Simulation summary

Q: What does GGA-PBEsol give for ordered Sn0.25Ge0.625Si0.125 in No. 156 (-1.5% uniaxial strain along [0001])?
A: The E_strained − E_unstrained is 2.124 meV/atom and the σ (uniaxial, tension positive) is -1.766 GPa.

Q: What does PET-MAD-S 1.6 (machine-learned potential) give for rock-salt SrO?
A: The orientation-averaged phonon thermal conductivity at 300 K is 12.96 W/(m K) and the directionally averaged lattice thermal conductivity at 300 K without isotope scattering is 13.00 W/(m K).
In experiments on it, the thermal conductivity is 10 W/(m K) (ceramic, 298 K).

Q: What does GGA-PBEsol give for BaMgO2 in No. 62?
A: The ε(0) is 19.0.

Q: What does vdW-DF3-opt2 give for BaSrLa2Au8 in No. 71?
A: The E_f is -0.78 eV/atom.

Task: estimate the SG4 result for TaPd in No. 123.
Answer: computed E_gap 0.00 eV

Task: estimate the r²SCAN result for BeCd3Te3Se in No. 160.
Answer: cell length a 8.828 Å, c lattice constant 10.69 Å, D_calc 5.580 g/cc and average nearest-neighbor distance ⟨dNN⟩ 2.520 Å

Task: estimate the r²SCAN result for CaSnSSe in No. 25.
Answer: volume per atom 25.7 A^3/atom

Q: What does GGA-PBEsol give for LaNiO3 in No. 167?
A: The E_f is -2.25 eV/atom.

Q: What does BEEF-vdW give for Mg2La2Pd in I4/mmm (+3% biaxial strain in the (001) plane) (remark: doubtful)?
A: The near-Fermi-level density of states (DOS, window half-width ≈ 0.2 eV) is 0.996 states/eV per atom.

Q: What does r2SCAN+SOC give for FrYTe2 in No. 194?
A: The volume per atom is 40.6 A^3/atom.

Task: estimate the HSE result for CdHgZnTe3 in No. 8.
Answer: computed minimum vertical band gap 1.088 eV

Task: estimate the r²SCAN result for HfCuRhIn in No. 216.
Answer: bulk resistivity at room temperature 37.7 μΩ-cm

Task: estimate the r²SCAN result for BaMg3 in Pmmm.
Answer: volume per atom 30.5 A^3/atom

Q: What does GGA-PBEsol give for NbWAl in No. 74 (remark: without LO-TO splitting)?
A: The top zone-centre optical mode is 524 cm⁻¹.

Q: What does GFN1-xTB (tight binding) give for Ga5PAs3Sb in No. 160?
A: The volume per atom is 24.7 A^3/atom.

Task: estimate the r²SCAN result for AlB2 in No. 191 (+0.5% uniaxial strain along [0001]).
Answer: ⟨ε⊥⟩ 0.006 %

Task: estimate the PET-MAD-S 1.6 (machine-learned potential) result for InAl5P4Sb2 in No. 156.
Answer: lowest optical phonon frequency at Γ (imaginary shown as negative) 31.49 cm⁻¹

Task: estimate the DFT-LDA result for Ag2SrGeCl6 in R3.
Answer: computed minimum vertical band gap 2.652 eV

Task: estimate the HSEsol result for Ni9In2Sb in No. 164 (remark: doubtful).
Answer: volume per atom 12.5 A^3/atom

Task: estimate the PET-MAD-S 1.6 (machine-learned potential) result for RbLa2TlSe4 in No. 187.
Answer: lowest optical phonon frequency at Γ (imaginary shown as negative) 30.76 cm⁻¹

Q: What does r²SCAN give for Sr2CdO3 in No. 44 (+0.8% biaxial strain in the (001) plane) (remark: without LO-TO splitting)?
A: The top zone-centre optical mode is 475 cm⁻¹.

Task: estimate the optB86b-vdW result for Ta2AlCo5 in C222 (+1.2% uniaxial strain along [100]).
Answer: magnetization M 0.23 Bohr magnetons per atom

Task: estimate the PBE0 result for ordered Ge0.25Si0.75 in No. 160 (-0.8% biaxial strain in the (0001) plane).
Answer: computed minimum vertical band gap 2.667 eV

Task: estimate the GGA-PBEsol result for Ag2TaNb5O16 in P1.
Answer: lowest optical phonon frequency at Γ (imaginary shown as negative) 56.64 cm⁻¹, direction-averaged optical dielectric constant 6.635 and zero-frequency electronic refractive index (directional average) 2.576